| formula | space group | method | result |
|---|---|---|---|
| ScAlO₃ | Cmcm, orthorhombic | derived from r²SCAN and from AFQMC on cohesion (with the RPA's size correction) | AFQMC cohesive energy density 0.736 eV/Å³ |
| HfNb₂MoS₂ | P4mm, tetragonal | MS2 | ρ 8.30 g/cm³; DOS at EF 0.62 per eV per atom |
| InC | P-3m1, trigonal | r²SCAN+rVV10 | net spin moment 0.0 μB/atom |
| TiGaSn | P1 | r2SCAN | ρ 6.17 g/cm³; E_hull (compound itself excluded from the hull) 118 meV/atom; cohesive energy of the solid 3.85 eV atom⁻¹; DOS at EF 0.46 per eV per atom |